DFT results

Calculations on neutral antisite niobium on the tantalum sublattice (NbTa) (site 1 of 2) in ordered Ta0.75Nb0.25Se2 (P-6m2, #187) (36-atom cell, from the pure elements) with PET-OMAD-S (machine-learned potential) (remark: doubtful: it includes the strain energy of another functional's geometry) yield a formation energy E_f of -0.14 eV.